Simulation summary

According to r2SCAN+rVV10, monoclinic MgAtBr in No. 12 has an average Bader charge of Mg of 1.68 e, an average Bader charge of At of -0.79 e and an average Bader charge of Br of -0.89 e. According to r2SCAN+U, monoclinic chromium(III) vanadate in No. 12 has an average Bader charge of Cr of 1.94 e, an average Bader charge of V of 2.34 e and an average Bader charge of O of -1.07 e. According to DFT (r2SCAN), tetragonal ordered Hf0.2Zr0.8N in No. 87 has an average Bader charge of Hf of 2.12 e, an average Bader charge of Zr of 1.96 e and an average Bader charge of N of -1.99 e. At the DFT (r2SCAN) level, PrSi2P6 in Cmc21 shows an average Bader charge of Pr of 1.82 e, an average Bader charge of Si of 2.09 e and an average Bader charge of P of -1.00 e.